Simulation summary

PET-OMat-S (machine-learned potential) gives the Co-Ti-Fe compound Co4Ti3Fe [Im-3m] a formation energy of -0.3 eV/atom.
HSE predicts that CaCd3O4 (calcium cadmium oxide) [Cmmm] has a formation energy of -1.5 eV/atom.
HSE gives Sr2AgCuAs2 (strontium silver copper arsenide) [P-6m2] a formation energy of -0.9 eV/atom.
LDA predicts that InAl4P4Sb [R3m] has a formation energy of -0.4 eV/atom.